alpha-Al2O3 (R-3c, rhombohedral), Fe dopant on an Al site, charge +2, spin 3/2, about C3 symmetry, nucleus: O with 3 Al at 1.90 to 2.03 Å and 1 Fe at 1.91 Å, 1.91 Å from the atom with the most spin, mean of 3 alike by DD-PBE0 on HSE06 geometries → a_iso(¹⁷O) -2.78 MHz, b(¹⁷O) in A∥ = a + 2b 5.12 MHz, ¹⁷O CQ -5.93 MHz, integrated spin magnetization in the atom's Voronoi volume -0.061 electrons
monoclinic HfO2 (P21/c), interstitial H next to interstitial N, charge +1, spin 1/2, about C1 symmetry, nucleus: O with 3 Hf at 2.05 to 2.16 Å, 2.4 Å from the atom with the most spin by DD-PBE0 on HSE06 geometries (remark: this charge is never the stable one) → a_iso(¹⁷O) -21.5 MHz, b(¹⁷O) in A∥ = a + 2b -16.6 MHz, ¹⁷O CQ 0.60 MHz, integrated spin magnetization in the atom's Voronoi volume 0.095 electrons
monoclinic ZrO2 (P21/c, monoclinic), C dopant on an O site complexed with a missing O atom, charge -1, spin 1/2, on the O site with 4 Zr at a mean 2.21 Å and the O site with 3 Zr at a mean 2.09 Å, about C1 symmetry, nucleus: O with 3 Zr at 2.04 to 2.16 Å, 3.79 Å from the atom with the most spin by r²SCAN on HSE06 geometries (remark: in a test radical the isotropic part was over 25% off the all-electron value) → a_iso(¹⁷O) -6.72 MHz, b(¹⁷O) in A∥ = a + 2b -1.87 MHz
rutile SnO2 (P42/mnm), Fe on Sn's site, charge +1, spin 3/2, about D2h symmetry, nucleus: O with 1 Fe at 1.93 Å and 2 Sn at 2.12 Å, 1.93 Å from the atom with the most spin, mean of 2 alike by DD-PBE0 on HSE06 geometries (remark: the ground state is unsure) → a_iso(¹⁷O) -5.44 MHz, b(¹⁷O) in A∥ = a + 2b 5.89 MHz, integrated spin magnetization in the atom's Voronoi volume -0.040 electrons
zircon-type ZrSiO4, missing Si atom, charge -1, spin 1/2, about C1 symmetry, nucleus: O with 2 Zr at 1.95 to 1.96 Å, 2.52 Å from the atom with the most spin by hybrid DFT (HSE06) (remark: the state is in doubt) → a_iso(¹⁷O) -15.3 MHz, b(¹⁷O) in A∥ = a + 2b -4.73 MHz, ¹⁷O CQ 0.55 MHz, quadrupolar asymmetry parameter ηQ 0.75, integrated spin magnetization in the atom's Voronoi volume 0.026 electrons, integrated s spin density inside the atomic PAW sphere 0.002 electrons
InGaZnO4 (P2/m, monoclinic), missing In atom, Ga and Zn ordered in rows, charge -2, spin 1/2, on the In site with 6 O at a mean 2.19 Å, about Cs symmetry, nucleus: O with 1 Zn at 2.02 Å and 2 In at 2.23 Å, with the most spin by hybrid DFT (HSE06) → a_iso(¹⁷O) -50.4 MHz, b(¹⁷O) in A∥ = a + 2b -133 MHz, ¹⁷O CQ -14.6 MHz, quadrupolar asymmetry parameter ηQ 0.03, integrated spin magnetization in the atom's Voronoi volume 0.925 electrons, integrated s spin density inside the atomic PAW sphere 0.013 electrons
α-quartz SiO2 (P3221, trigonal), vanadium dopant on a Si site, charge 0, spin 1/2, about C2 symmetry, nucleus: O with 1 Si at 1.62 Å and 1 V at 1.76 Å, 1.76 Å from the atom with the most spin, mean of 2 alike by hybrid DFT (HSE06) → a_iso(¹⁷O) 2.53 MHz, b(¹⁷O) in A∥ = a + 2b -5.63 MHz, ¹⁷O CQ -3.36 MHz, quadrupolar asymmetry parameter ηQ 0.26, integrated spin magnetization in the atom's Voronoi volume 0.012 electrons, local p-channel spin population (PAW-sphere projection) -0.001 electrons
anatase (TiO2), missing Ti atom, charge 0, spin 1, about C1 symmetry, nucleus: O with 2 Ti at 1.80 to 1.82 Å, 3.25 Å from the atom with the most spin by PBEsol on HSE06 geometries (remark: the state is in doubt) → a_iso(¹⁷O) -4.95 MHz, b(¹⁷O) in A∥ = a + 2b -1.86 MHz, ¹⁷O CQ -0.97 MHz, integrated spin magnetization in the atom's Voronoi volume 0.022 electrons
HfZrO4 (Pc, monoclinic), missing O atom, polar orthorhombic phase, Hf and Zr in alternate (001) planes, charge +1, spin 1/2, on the O site with 1 Hf and 2 Zr at a mean 2.11 Å, about C1 symmetry, nucleus: O with 2 Zr at 2.14 to 2.15 Å and 2 Hf at 2.14 to 2.29 Å, 2.15 Å from the atom with the most spin by hybrid DFT (HSE06) → a_iso(¹⁷O) -13.3 MHz, b(¹⁷O) in A∥ = a + 2b -2.04 MHz, ¹⁷O CQ -1.18 MHz, quadrupolar asymmetry parameter ηQ 0.83, integrated spin magnetization in the atom's Voronoi volume 0.013 electrons, integrated s spin density inside the atomic PAW sphere 0.001 electrons
Si2N2O (Cmc21, orthorhombic), Fe dopant on a Si site, charge +1, spin 3/2, about C1 symmetry, nucleus: O with 1 Si at 1.64 Å and 1 Fe at 1.74 Å, 1.74 Å from the atom with the most spin by DD-PBE0 on HSE06 geometries (remark: the ground state is unsure) → a_iso(¹⁷O) -22.1 MHz, b(¹⁷O) in A∥ = a + 2b -4.58 MHz, ¹⁷O CQ -3.90 MHz, integrated spin magnetization in the atom's Voronoi volume 0.199 electrons
wurtzite ZnO (P63mc, hexagonal), oxygen–zinc divacancy, charge +2, spin 1, about Cs symmetry, nucleus: O with 4 Zn at 1.95 to 1.98 Å, 3.04 Å from the atom with the most spin, mean of 2 alike, the lower in isotropic coupling's size of 2 such by PBEsol on HSE06 geometries → a_iso(¹⁷O) -0.33 MHz, b(¹⁷O) in A∥ = a + 2b -2.77 MHz, ¹⁷O CQ -0.51 MHz, integrated spin magnetization in the atom's Voronoi volume 0.040 electrons
cubic Y2O3 (Ia-3, cubic), missing Y atom, charge -2, spin 1/2, on the Y site with 6 O at a mean 2.28 Å, about C1 symmetry, nucleus: O with 4 Y at 2.26 to 2.33 Å, 2.79 Å from the atom with the most spin by hybrid DFT (HSE06) (remark: this charge is never the stable one) → a_iso(¹⁷O) -6.18 MHz, b(¹⁷O) in A∥ = a + 2b -7.19 MHz, ¹⁷O CQ -1.25 MHz, quadrupolar asymmetry parameter ηQ 0.24, integrated spin magnetization in the atom's Voronoi volume 0.040 electrons, integrated s spin density inside the atomic PAW sphere 0.001 electrons